Simulation summary

[PBE+D3(BJ)] tetragonal ordered Cs0.5Rb0.5Cl in P4/mmm, Sr(Rb), (001)-oriented, in-plane biaxial strain of +2%, 1 of 8 sites doped (remark: doubtful: it includes the strain energy of another functional's geometry): ΔE_sub = 1.56 eV